Calculated properties

Crystal & Space group & Method & Softest optical mode frequency at q = 0 (negative if unstable) [cm-1] \\
\hline
PtIrSi$_2$ & P2$_1$/m & SevenNet-l3i5 (machine-learned potential) & 22.26 \\